ZrH3⁻ + H dissociation channel of electron attachment to an isolated ZrH4 molecule by CCSD(T)//ωB97X-D3(BJ) (remark: not checked against measurements; a ground state's spin is unsure) => thermodynamic threshold (T = 0 K) 2.37 eV
IrClBr2⁻ + Cl dissociation channel of electron attachment to an isolated IrCl2Br2 molecule by r2SCAN-D4//ωB97X-D3(BJ) (remark: not checked against measurements; a ground state's spin is unsure) => thermodynamic threshold (T = 0 K) -0.65 eV
gas-phase dissociative electron attachment e⁻ + GaH(OMe) → GaH + OCH3⁻ by CCSD(T)//ωB97X-D3(BJ) (remark: not checked against measurements) => thermodynamic threshold (T = 0 K) 0.82 eV
YCl(SH)⁺ formation from gas-phase YCl2(SH) (e⁻ + YCl2(SH) → YCl(SH)⁺ + Cl + 2e⁻) by ωB97M-V//ωB97X-D3(BJ) (remark: not checked against measurements) => thermodynamic threshold (T = 0 K) 11.76 eV
gas-phase dissociative ionization e⁻ + n-C6H14 → nBu + C2H5⁺ + 2 e⁻, parent molecule: hexane by B2GP-PLYP-D3(BJ)//ωB97X-D3(BJ) (remark: this method's mean absolute error is over its lab check's limit) => thermodynamic threshold (T = 0 K) 11.71 eV
Br⁺ fragment ion production via e⁻ + POBr2 → POBr + Br⁺ + 2e⁻ in the gas phase by CCSD(T)//ωB97X-D3(BJ) (remark: not checked against measurements) => thermodynamic threshold (T = 0 K) 12.65 eV
S⁺ fragment ion production via e⁻ + CS2 → CS + S⁺ + 2e⁻ in the gas phase by r2SCAN-D4//ωB97X-D3(BJ) (remark: not checked against measurements) => thermodynamic threshold (T = 0 K) 15.45 eV
gas-phase ion-pair formation e⁻ + Mo(CO)(PMe3) → Mo(CO)⁻ + PMe3⁺ + e⁻ by r2SCAN-D4//ωB97X-D3(BJ) (remark: not checked against measurements; a ground state's spin is unsure) => thermodynamic threshold (T = 0 K) 8.43 eV
gas-phase dissociative ionization e⁻ + IrCp(C2H4)(CO) → Ir(C2H4)(CO)⁺ + Cp + 2 e⁻ by B2GP-PLYP-D3(BJ)//ωB97X-D3(BJ) (remark: not checked against measurements) => thermodynamic threshold (T = 0 K) 12.11 eV
the gas-phase dissociative ionization e⁻ + HfHF3 → HfHF2 + F⁺ + 2 e⁻ by ωB97M-V//ωB97X-D3(BJ) (remark: not checked against measurements) => thermodynamic threshold (T = 0 K) 24.56 eV
gas-phase dissociative ionization e⁻ + MoCp2H → MoCpH⁺ + Cp + 2 e⁻ by PBE0-D3(BJ)//ωB97X-D3(BJ) (remark: not checked against measurements) => thermodynamic threshold (T = 0 K) 11.16 eV
MoCl3⁻ + S dissociation channel of electron attachment to an isolated MoSCl3 molecule by CCSD(T)//ωB97X-D3(BJ) (remark: not checked against measurements; a large triples correction) => thermodynamic threshold (T = 0 K) 1.62 eV